Mn3GaN (Pm-3m) | DFT (PBE) | DOS within ~0.2 eV of EF 0.706 states/eV per atom | near-EF spin polarization -29.71 % | largest local magnetic moment (spin contribution) 1.033 μ_B [measured: ordered moment = 2.34 μB (cubic, for Mn, 4.2 K)]
Ta2AsP (Imm2), -1% biaxial strain in the (001) plane | r2SCAN meta-GGA | DOS within ~0.2 eV of EF 0.121 states/eV per atom | elastic strain energy 4.032 meV per atom | direction-averaged in-plane stress σip (positive for tension) -3.882 GPa
PdNiSi2 (P21/m), +0.5% biaxial strain in the (001) plane | WC | DOS within ~0.2 eV of EF 0.315 states/eV per atom
SrAg2Si2 (I4/mmm), at 4 GPa | LAK | DOS within ~0.2 eV of EF 0.276 states/eV per atom
TaNb2C3 (Immm), +4.5% shear strain between [010] and [100] | r2SCAN meta-GGA | DOS within ~0.2 eV of EF 0.321 states/eV per atom | elastic strain energy 12.61 meV per atom | tangential stress 8.148 GPa
VPt2Se6, two-dimensional crystal | vdW-DF-cx | DOS within ~0.2 eV of EF 0.595 states/eV per atom | near-EF spin polarization 78.98 % | largest local magnetic moment (spin contribution) 1.417 μ_B
Cd2GeZnSe4 (Amm2), at 6 GPa | DFT-LDA | DOS within ~0.2 eV of EF 0.139 states/eV per atom
B2 SrCd | RPBE | DOS within ~0.2 eV of EF 0.778 states/eV per atom | average band velocity magnitude at EF 5.570 10⁵ m/s
TiNbCN (P4/mmm) | WC | DOS within ~0.2 eV of EF 0.386 states/eV per atom | average band velocity magnitude at EF 7.098 10⁵ m/s
Ti2TaMoSi4 (Pmm2) | AM05 | DOS within ~0.2 eV of EF 0.438 states/eV per atom
Eu2AgCuP2 (P-6m2) | DFT (PBEsol) (remark: doubtful) | DOS within ~0.2 eV of EF 0.875 states/eV per atom | near-EF spin polarization 95.02 %
BaZrPI (R3m), -0.8% biaxial strain in the (10-10) plane | DFT (PBEsol) (remark: doubtful) | DOS within ~0.2 eV of EF 0.368 states/eV per atom
CaBi3 (Pm-3m), on the lattice of BaBi3 | DFT-LDA (remark: doubtful) | DOS within ~0.2 eV of EF 0.476 states/eV per atom | average band velocity magnitude at EF 9.279 10⁵ m/s
MoHf3N4 (R-3m), at 1.5 GPa | DFT (PBE) | DOS within ~0.2 eV of EF 0.404 states/eV per atom
IrPdSi2 (Pmn21), +3% biaxial strain in the (001) plane | r2SCAN meta-GGA | DOS within ~0.2 eV of EF 0.162 states/eV per atom | elastic strain energy 26.15 meV per atom | direction-averaged in-plane stress σip (positive for tension) 9.170 GPa
WVN2 (P4/mmm) | DFT (PBEsol) | DOS within ~0.2 eV of EF 0.751 states/eV per atom | average band velocity magnitude at EF 4.366 10⁵ m/s
TaNb2N3 (Immm), at 4 GPa | DFT (PBEsol) | DOS within ~0.2 eV of EF 0.453 states/eV per atom
2H-gold, +1% biaxial strain in the (11-20) plane, other dimensions held | DFT-LDA (remark: doubtful) | DOS within ~0.2 eV of EF 0.318 states/eV per atom
ordered In0.5GaAl0.5Se3 (R3), +2.4% biaxial strain in the (0001) plane | optB86b-vdW (remark: doubtful) | DOS within ~0.2 eV of EF 0.018 states/eV per atom
gray tin (elemental tin), -1.5% biaxial strain in the (001) plane | WC | DOS within ~0.2 eV of EF 0.073 states/eV per atom
CoPtCu (P3m1), +0.8% biaxial strain in the (0001) plane | LAK | DOS within ~0.2 eV of EF 0.668 states/eV per atom | average band velocity magnitude at EF 4.563 10⁵ m/s | near-EF spin polarization -53.89 % | largest local magnetic moment (spin contribution) 2.162 μ_B
TiTaRuAl (F-43m), at 2 GPa | optB86b-vdW | DOS within ~0.2 eV of EF 1.314 states/eV per atom | average band velocity magnitude at EF 2.456 10⁵ m/s
elemental ruthenium | r2SCAN meta-GGA | DOS within ~0.2 eV of EF 0.777 states/eV per atom
BaBi3 (Pm-3m) | DFT-LDA | DOS within ~0.2 eV of EF 0.541 states/eV per atom | average band velocity magnitude at EF 8.397 10⁵ m/s